Calculated properties

GGA-PBEsol run on GaB₄P₄Sb (I4̄) finished: elastic Debye temperature θD = 697.1 K
r²SCAN run on Sr₂N₂Cl (C2/c) finished: elastic Debye temperature θD = 319.0 K
GGA-PBEsol run on CaRu₂C₂ (Fddd) finished: elastic Debye temperature θD = 444.8 K
N12 run on Ba₂CaSe₃ (P3̄m1) finished: elastic Debye temperature θD = 231.9 K
GGA-PBEsol run on TlScCdF₆ (P312) finished: elastic Debye temperature θD = 188.9 K
GGA-PBEsol run on Ca2SrWO6 (C2/m) finished: elastic Debye temperature θD = 394.1 K
GGA-PBEsol run on MgNi₂Al (P4/mmm) finished: elastic Debye temperature θD = 443.8 K
r²SCAN run on MgH2 (Pnma) finished: elastic Debye temperature θD = 658.5 K
PET-OMAD-S (machine-learned potential) run on GaAlP2 (P2/m) finished: elastic Debye temperature θD = 422.3 K
GGA-PBEsol run on Y₂Au₂In (Cmmm) finished: elastic Debye temperature θD = 212.0 K
GGA-PBEsol run on VWP₂ (P3̄m1) finished: elastic Debye temperature θD = 575.9 K
HSE run on SrPb2SnTe4 (P4/mmm) finished: elastic Debye temperature θD = 190.0 K
r²SCAN run on NbMo₂C₂N (Amm2) finished: elastic Debye temperature θD = 793.7 K
r²SCAN run on Cd₃Mg₃S₂Se₄ (P3̄m1) finished: elastic Debye temperature θD = 335.6 K
HSE run on TaPd₂In (P4/mmm) finished: elastic Debye temperature θD = 263.8 K
PET-OMat-S (machine-learned potential) run on Sc₂SbTe (P4/mmm) finished: elastic Debye temperature θD = 270.2 K
LDA run on CsHBrI (Pm) finished: elastic Debye temperature θD = 122.9 K
HSE run on TiTaNi₂Al₄ (Pmm2) finished: elastic Debye temperature θD = 376.2 K
PET-OMat-S (machine-learned potential) run on ordered Ga₀.₈Al₀.₂As (Imm2) finished: elastic Debye temperature θD = 327.9 K
GGA-PBEsol run on ScCa₂BiO₆ (R3) finished: elastic Debye temperature θD = 490.3 K
SevenNet-0 (machine-learned potential) run on In₄Bi₂SbSe (I4̄2m) finished: elastic Debye temperature θD = 117.8 K
PBE0 run on KSeO₄ (P1̄) finished: elastic Debye temperature θD = 225.6 K
GGA-PBEsol run on wolframite-type magnesium molybdate (P2/c) finished: elastic Debye temperature θD = 433.5 K
HSE run on strontium metavanadate (C2/m) finished: elastic Debye temperature θD = 345.5 K